DFT results

When rhodium triiodide (RhI$_{3}$) (C2/m, #12) is calculated with r2SCAN+rVV10, the mass per unit volume is 6.17 g/cc, the decomposition energy ΔE$_{d}$ (compound minus competing phases) is -236 meV atom⁻¹ and the cohesive energy per atom is 2.90 eV/atom. In experiments on it, the density is 6.4 g/cm³ (monoclinic, 298 K).
When tungstyl chloride (WO$_{2}$Cl$_{2}$) (Pmc2$_{1}$, #26) is calculated with r2SCAN+rVV10, the ω$_{max}$(Γ) without LO-TO splitting is 1002 1/cm, the phonon frequency ω of the strongest Raman-active mode with 120 < ω < 400 cm⁻¹ is 146 1/cm, the Raman scattering efficiency of the strongest peak in the 120–400 cm⁻¹ range is 691.4 10⁻⁹ per cm and steradian, the Raman efficiency summed over all non-longitudinal modes between 120 and 400 cm⁻¹ is 2679.7 10⁻⁹ per cm and steradian and the integrated intensity of the strongest Raman peak between 120 and 400 cm⁻¹ relative to the whole spectrum is 12 %.
When thallium barium strontium fluoride (Tl$_{2}$BaSrF$_{6}$) (P4mm, #99) is calculated with HSE06, of the electrons alone, at long wavelengths, the birefringence is 0.029 and the optical index n is 1.620.
We ran phonons alone in r2SCAN, at 300 K on Heusler InPd$_{2}$Lu and found that its electron mean free path λ at 300 K (r2SCAN) is 7.3 nm.
We ran PBEsol on SrPd$_{2}$Be$_{2}$ intermetallic (I4/mmm, #139) (wavelength: 633, thickness: 10) and found that its CIE 1976 colour parameter b* is 16, its CIE 1976 a,b chroma is 16, its solar absorptivity of a planar surface is 34 %, its light transmittance τ$_{v}$ of a layer of thickness 10 nm under daylight illumination is 37 %, its hyperbolic bandwidth is 0.33 eV and its polarised reflectance contrast ΔR at 633 nm is 7 points.
When Sr$_{2}$Sb$_{2}$O$_{2}$Se$_{3}$ (C2/m, #12) is calculated with r2SCAN, the electron DOS mass is 0.68 m₀, the electron effective mass in the lightest direction is 0.16 m₀, the largest principal value of the conduction-band effective mass tensor is 5.41 m₀, the vertical energy gap from the conduction band edge to the next band up is 0.78 eV, the hole DOS mass is 0.53 m₀ and the hole effective mass in the lightest direction is 0.18 m₀.
When barium calcium titanium oxide (BaCaTi$_{2}$O$_{6}$) (Amm2, #38) is calculated with r2SCAN (remark: without LO-TO splitting), the highest Γ-point phonon frequency is 805 1/cm.
We ran derived from perturbation theory for the dielectric response (r2SCAN) on scandium oxide bromide (ScOBr) (Pmmn, #59) and found that its in-plane birefringence Δn is 0.214.
We ran PBEsol, from the optical spectrum on magnesium platinum silicide (MgPtSi) (F$\bar{4}$3m, #216) (wavelength: 633, thickness: 10) and found that its Drude plasma frequency is 7.47 eV.
We ran r2SCAN+rVV10 on AcAuBi$_{2}$ intermetallic (P4/nmm, #129) and found that its formation enthalpy is -0.71 eV/atom.
We ran r2SCAN on BiAsO$_{3}$ (P2$_{1}$/m, #11) and found that its calculated smallest direct gap is 2.70 eV.
We ran r2SCAN on Heusler PbPd$_{2}$Lu (Fm$\bar{3}$m, #225) and found that its V/N is 19.3 A^3/atom.
We ran r2SCAN on magnesium rhodium telluride (MgRhTe) (F$\bar{4}$3m, #216) and found that its mass per unit volume is 7.05 g/cc, its decomposition energy ΔE$_{d}$ (compound minus competing phases) is 101 meV atom⁻¹, its cohesive energy per atom is 3.74 eV/atom and its D(E$_{F}$) is 0.49 per eV per atom.
We ran DD-r2SCANH with spin-orbit coupling on rubidium sodium niobium oxide (RbNa$_{2}$Nb$_{3}$O$_{9}$) (Amm2, #38) and found that its calculated energy gap is 4.23 eV.
We ran PBE on SrMgCd$_{2}$ intermetallic (Cmcm, #63) and found that its magnetization M is 0.00 Bohr magnetons per atom.
When sodium acid fluoride (NaHF$_{2}$) (Pnnm, #58) is calculated with HSE06, the calculated energy gap is 9.32 eV.
We ran r2SCAN, from the optical spectrum on BaMg$_{3}$In$_{2}$ intermetallic (P6/mmm, #191) and found that its Drude plasma frequency is 4.72 eV.
We ran PBEsol on NaBaOsH7 (C2221) and found that its calculated smallest direct gap is 2.73 eV.
When PbHfO3 (R3c) is calculated with PBEsol, the mass per unit volume is 10.30 g/cc.
When PaO$_{5}$I (P2$_{1}$, #4) is calculated with r2SCAN, the formation enthalpy is -2.03 eV/atom.
When TaMoS4 (Pm) is calculated with r2SCAN+rVV10, the V/N is 18.7 A^3/atom.
When CdI2-type germanium disulphide is calculated with r2SCAN+D4, the effective mass of electrons is 0.41 m₀.
When HfZr2Ti (P-6m2) is calculated with PBE, the formation enthalpy is 0.04 eV/atom.
We ran r2SCAN on YCo4B4 (P42/nmc) and found that its solar absorptivity of a planar surface is 43 %, its plasmonic quality factor −ε$_{1}$/ε$_{2}$ at 633 nm is 0.03, its reflectivity at 633 nm is 59 %, its polarised reflectance contrast ΔR at 633 nm is 7 points and its intermediate principal plasma energy normalized to the largest is 1.